{"formula": "Al2SbAs", "sg": "P-4m2, tetragonal", "case": "Mn_Al, at the allowed chemical potentials that minimize its formation energy", "xc": "r²SCAN+rVV10 with HSE06 band edges", "formation energy (charge 0, Fermi level at VBM) [eV]": 0.95}
{"formula": "TiSiO4 (titanium orthosilicate)", "sg": "F-43m, cubic", "case": "Al_Ti, at the allowed chemical potentials that minimize its formation energy", "xc": "r²SCAN with HSE06 band edges", "remark": "further charges may be stable", "formation energy (charge 0, Fermi level at VBM) [eV]": 1.36}
{"formula": "CrFe14Zn", "sg": "Cmmm, orthorhombic", "xc": "r²SCAN + spin-orbit coupling", "m_orb(Cr) for M ∥ b [Bohr magnetons]": -0.019}
{"formula": "Gd2S3-type scandia", "case": "mobile holes (h⁺)", "xc": "HSE06 + spin-orbit coupling", "maximum S²σ/τ at 900 K [×10¹⁰ W/(m K² s)]": 46}
{"formula": "Cu2BeSnS4", "sg": "I-42m", "case": "Fe on Sn's site", "xc": "HSE", "double acceptor level (2−/1−) above E_v [eV]": 1.13, "double acceptor level (2−/1−) below E_c [eV]": 0.03}
{"formula": "KGdAuSe3", "sg": "Cmcm, orthorhombic", "case": "gold-197 Mössbauer spectra", "xc": "r²SCAN+rVV10", "quadrupole splitting (QS) at the Au site [mm/s]": -0.83, "electric field gradient (EFG) V_zz at gold nuclei [×10²¹ V/m²]": -7.76, "EFG asymmetry (Au)": 0.25}
{"formula": "C2/m Ta2Te3(20-1) on Fm-3m PbTe(100)", "xc": "r²SCAN+rVV10 with HSE06 band edges", "remark": "this method failed a lab check: a barrier's change between two metals on one substrate", "n-SBH [eV]": 0.15, "p-SBH [eV]": 0.05}
{"formula": "CaAl2As2O7", "sg": "R32, rhombohedral", "xc": "r²SCAN", "O c-axis RMS displacement at 298 K [angstrom]": 0.113, "root-mean-square displacement of oxygen perpendicular to the c axis at 298 K [angstrom]": 0.101}
{"formula": "NbPtSi", "sg": "P-62m", "xc": "r²SCAN", "electric field gradient (EFG) V_zz at platinum nuclei [×10²¹ V/m²]": 10.0, "EFG asymmetry (Pt)": 0.70}
{"formula": "TaVS4", "sg": "P2/m", "xc": "r²SCAN + spin-orbit coupling", "vanadium orbital moment m_orb for the [1 0 0.54] spin direction [Bohr magnetons]": -0.018, "m_orb(V) for M ∥ b [Bohr magnetons]": -0.023}
{"formula": "Sr3Mg2", "sg": "R-3c", "xc": "r²SCAN", "nearest-neighbour Mg–Mg distance [angstrom]": 3.14, "minimum Sr–Mg interatomic distance [angstrom]": 3.62}
{"formula": "InRhO3 perovskite", "xc": "GW (G0W0 from r²SCAN)", "calculated energy band gap [eV]": 1.69}
{"formula": "Nb2O2(SO4)3", "sg": "Pna21", "case": "Mo on Nb's site, site 4a at 0.06 0.12 0, in the growth that favours it most", "xc": "r²SCAN with HSE06 band edges", "remark": "Its formation energy is below zero at every Fermi level, so either the crystal takes up this defect in bulk, or a competing phase that would limit it isn't listed", "formation energy (charge +1, Fermi level at VBM) [eV]": -2.52, "formation energy (charge 0, Fermi level at VBM) [eV]": -0.25, "formation energy (charge -1, Fermi level at VBM) [eV]": 4.14}
{"formula": "MnPt2Cu6", "sg": "C2/m, monoclinic", "xc": "r²SCAN", "electric field gradient (EFG) V_zz at platinum nuclei [×10²¹ V/m²]": -4.58, "EFG asymmetry (Pt)": 0.92}
{"formula": "La2AuAl6Si4", "sg": "R-3m, rhombohedral", "xc": "r²SCAN", "electric field gradient (EFG) V_zz at lanthanum nuclei [×10²¹ V/m²]": 0.37, "magnitude of e²qQ/h at the La site [MHz]": 1.83, "highest pure quadrupole resonance frequency of lanthanum [MHz]": 0.392, "electric field gradient (EFG) V_zz at gold nuclei [×10²¹ V/m²]": 6.62, "EFG asymmetry (Au)": 0.00}
{"formula": "ZrAuGaSn", "sg": "Pmmm, orthorhombic", "case": "gold-197 Mössbauer spectra", "xc": "r²SCAN", "quadrupole splitting (QS) at the Au site [mm/s]": 1.66, "electric field gradient (EFG) V_zz at gold nuclei [×10²¹ V/m²]": 15.6, "EFG asymmetry (Au)": 0.11}